Calculated properties

Calculations on Ta(HF)(NH)F$_{4}$ adsorbed on the nitrogen-terminated (10-11) face of epsilon-phase TaN with rev-vdW-DF2 (remark: a bond is so stretched that an adsorbate may be little more than its pieces; some starts fell apart, so it may be short-lived) yield a shortest bond from adsorbate Ta to surface N of 2.08 Å, a shortest bond from adsorbate Ta to surface Ta of 3.00 Å, a shortest bond from adsorbate F to surface Ta of 2.05 Å, a shortest bond from adsorbate N to surface Ta of 2.12 Å, a F-H bond length within the adsorbate of 0.95 Å and a longest Ta-F bond length within the adsorbate of 2.16 Å.

With r²SCAN+rVV10, we obtain for Ta(NMe2)5 adsorbed on bare AlN(10-10) (molecularly adsorbed at 0.59 per nm²) (remark: partly dissociated, with a bond stretched by over 18%; at best metastable, as a reacted form is lower in r2SCAN+rVV10) a shortest bond from adsorbate Ta to surface N of 2.19 Å, a shortest bond from adsorbate N to surface Al of 1.89 Å, a largest change in Ta-N bond length on adsorption of 0.482 Å, a largest change in C-N bond length on adsorption of 0.038 Å and a largest change in C-H bond length on adsorption of 0.019 Å.

With rev-vdW-DF2, we obtain for TaCl$_{5}$ adsorbate on a clean TiN(100) substrate (molecularly adsorbed at 0.86 per nm²) a shortest bond from adsorbate Ta to surface N of 2.14 Å.